Simulation summary

Compound  Symmetry  Case  Method  Result
CoNiSi2Ge2  No. 99  superlattice with a 1 + 1 repeat  rSCAN  DOS within ~0.4 eV of E_F 0.210 states/eV per atom
AgIr  No. 123  superlattice with a 3 + 3 repeat  PBE  DOS within ~0.4 eV of E_F 0.657 states/eV per atom; isotropically averaged Drude plasma energy 5.772 eV; ω_p (basal plane) 6.201 eV; Drude ħω_p (c-axis component) 4.803 eV; (ρλ)_avg over directions 9.249 10⁻¹⁶ Ω m²; (ρλ)_ab 7.808 10⁻¹⁶ Ω m²
HfZrW2C2  No. 156  superlattice with a 1 + 1 repeat  PET-MAD-S 1.6 (machine-learned potential)  compression modulus 222 GPa
Al3Ga3P4As2  No. 8  superlattice with a 2 + 2 repeat  PBEsol  mean bond length at the Ga site for 4-fold coordination 2.392 Å; mean bond length at the Al site for 4-fold coordination 2.395 Å